Simulation summary

Sc3Hf4Ir4Pt3Sb7 (R3m) was studied in r2SCAN, where its modulus of rigidity equals 70 GPa and its Young's modulus equals 182 GPa.

Within r2SCAN+rVV10, Li2B (R3m) is found to have a bulk modulus B0 of 31 GPa.